{"compound": "Li₄NI", "space_group": "R3̄m", "system": "neutral I vacancy, calculated in a cell of 24 atoms", "method": "DFT (PBE)", "remark": "doubtful", "total spin magnetic moment of the cell [Bohr magnetons]": 0.111, "largest atomic spin magnetic moment [Bohr magnetons]": 0.001}
{"compound": "Mg₂ZnSi₃N₆", "space_group": "Cm", "method": "DFT (PBE)", "volume [Å^3/atom]": 10.9}
{"compound": "BC2N", "space_group": "Pmm2", "system": "neutral B-on-C antisite (next to 2 C and 2 N), 32-atom cell, from the pure elements", "method": "r2SCAN meta-GGA", "remark": "doubtful: it includes the strain energy of another functional's geometry", "E_form [eV]": -1.21}
{"compound": "WMoS₃Se", "space_group": "Pm", "system": "2D form, 3L", "method": "PBE+D3(BJ)", "calculated band gap [eV]": 0.53}
{"compound": "TaNbAl₆(010) slab", "space_group": "C2/m", "system": "7.7 Å thin film", "method": "DFT (PBEsol)", "electronic density of states near the Fermi level (within about 0.2 eV) [states/eV per atom]": 0.574}
{"compound": "Sr₂NbTiO₆", "space_group": "P4/mmm", "system": "neutral O vacancy (next to 2 Ti), 30-atom simulation cell, with respect to the elemental phases", "method": "r2SCAN meta-GGA", "E_form [eV]": 6.56}
{"compound": "AlB2-type titanium diboride(112̄0) slab", "space_group": "P6/mmm", "system": "7.5 Å thin film", "method": "DFT (PBEsol)", "electronic density of states near the Fermi level (within about 0.2 eV) [states/eV per atom]": 0.447}
{"compound": "indium(III) antimonide (InSb)", "space_group": "P3m1", "system": "neutral In vacancy, supercell of 36 atoms, under antimony-rich conditions", "method": "DFT (PBE)", "E_form [eV]": 2.13}